Simulation summary

compound & space group & method & remark & result \\
\hline
trigonal HfZnN2 & P3m1 & Boltzmann equation in the hybrid HSE06 & - & max/min LTC anisotropy at 300 K (DFT-HSE06 + BTE) 1.16; min. principal κL (300 K, BTE, HSE06) 9.11 W/m·K; mode-averaged phonon linewidth normalized by frequency at 300 K with the HSE06 hybrid functional 2.9 %; average lattice thermal conductivity at 300 K from the Boltzmann transport equation (HSE06) 10.10 W/m·K \\
Y3AgN & Imma & Boltzmann equation in the hybrid HSE06 & without scattering by electrons; metallic, and in good metals electrons carry most of the heat; the lattice part leaves out scattering by electrons, so may be too high & max/min LTC anisotropy at 300 K (DFT-HSE06 + BTE) 1.16; min. principal κL (300 K, BTE, HSE06) 3.55 W/m·K; average lattice thermal conductivity at 300 K from the Boltzmann transport equation (HSE06) 3.76 W/m·K \\
rhombohedral Ni4MgO8 & R-3m & Boltzmann equation in the hybrid HSE06 & without scattering by spins & max/min LTC anisotropy at 300 K (DFT-HSE06 + BTE) 4.96; min. principal κL (300 K, BTE, HSE06) 8.44 W/m·K; κl,avg (HSE06, T = 300 K) 30.7 W/m·K \\
tetragonal SnCdCuAgSe4 & I-4 & Boltzmann equation in the hybrid HSE06 & - & max/min LTC anisotropy at 300 K (DFT-HSE06 + BTE) 1.04; min. principal κL (300 K, BTE, HSE06) 2.05 W/m·K; mode-averaged phonon linewidth normalized by frequency at 300 K with the HSE06 hybrid functional 5.7 %; average lattice thermal conductivity at 300 K from the Boltzmann transport equation (HSE06) 2.07 W/m·K \\
monoclinic ZnMg2S3 & Cc & Boltzmann equation in the hybrid HSE06 & - & max/min LTC anisotropy at 300 K (DFT-HSE06 + BTE) 1.20; HSE06 lattice thermal conductivity along the least conductive direction at 300 K 11.6 W/m·K; phonon ⟨Γ/ω⟩ at 300 K (HSE06, BTE) 0.90 %; average lattice thermal conductivity at 300 K from the Boltzmann transport equation (HSE06) 12.79 W/m·K \\
InSiS3 & P-31m & Boltzmann equation in the hybrid HSE06+D3 & relaxed again to a c axis 7% shorter than its try's & max/min LTC anisotropy at 300 K (DFT-HSE06 + BTE) 2.48; proportion of lattice thermal conductivity due to interband phonon tunnelling at 300 K (Boltzmann transport, HSE06) 2.92 %; phonon ⟨Γ/ω⟩ at 300 K (HSE06, BTE) 1.96 %; min. principal κL (300 K, BTE, HSE06) 2.77 W/m·K; κl,avg (HSE06, T = 300 K) 5.5 W/m·K \\
GdGaO3 & Pnma & Boltzmann equation in the hybrid HSE06 & without scattering by spins & max/min LTC anisotropy at 300 K (DFT-HSE06 + BTE) 1.19; HSE06 lattice thermal conductivity along the least conductive direction at 300 K 5.78 W/m·K; average lattice thermal conductivity at 300 K from the Boltzmann transport equation (HSE06) 6.46 W/m·K \\
tetragonal AlNdGe & I4_1md & Boltzmann equation in the hybrid HSE06 & without scattering by electrons; metallic, and in good metals electrons carry most of the heat; the lattice part leaves out scattering by electrons, so may be too high & max/min LTC anisotropy at 300 K (DFT-HSE06 + BTE) 1.16; min. principal κL (300 K, BTE, HSE06) 6.27 W/m·K; average lattice thermal conductivity at 300 K from the Boltzmann transport equation (HSE06) 6.92 W/m·K \\
monoclinic Ti2NpO6 & C2/m & Boltzmann equation in the hybrid HSE06 & without scattering by spins & max/min LTC anisotropy at 300 K (DFT-HSE06 + BTE) 1.71; min. principal κL (300 K, BTE, HSE06) 4.93 W/m·K; κl,avg (HSE06, T = 300 K) 6.34 W/m·K \\
MnFeGaO4 & Imma & Boltzmann equation in the hybrid HSE06 & without scattering by spins & max/min LTC anisotropy at 300 K (DFT-HSE06 + BTE) 1.05; min. principal κL (300 K, BTE, HSE06) 14.37 W/m·K; κl,avg (HSE06, T = 300 K) 14.72 W/m·K \\
orthorhombic MoScO4 & Pbcn & Boltzmann equation in the hybrid HSE06 & without scattering by spins, k-mesh untested & max/min LTC anisotropy at 300 K (DFT-HSE06 + BTE) 1.10; min. principal κL (300 K, BTE, HSE06) 6.50 W/m·K; κl,avg (HSE06, T = 300 K) 6.9 W/m·K \\
tetragonal NiSb2O4 & P4_2/mbc & Boltzmann equation in the hybrid HSE06 & without scattering by spins & max/min LTC anisotropy at 300 K (DFT-HSE06 + BTE) 1.59; min. principal κL (300 K, BTE, HSE06) 2.59 W/m·K; κl,avg (HSE06, T = 300 K) 3.1 W/m·K \\